First-principles data

## Y$_3$In$_2$Al in Cmmm, no. 65
DFT-r2SCAN results
reflectance (λ = 450 nm): 63 %
reflectance (λ = 550 nm): 60 %
reflectance (λ = 633 nm): 61 %
reflectance (λ = 650 nm): 61 %

## MgZr$_4$Se$_8$ in C2/m, no. 12
DFT-r2SCAN results
reflectance (λ = 450 nm): 27 %
reflectance (λ = 550 nm): 38 %
reflectance (λ = 633 nm): 36 %
reflectance (λ = 650 nm): 35 %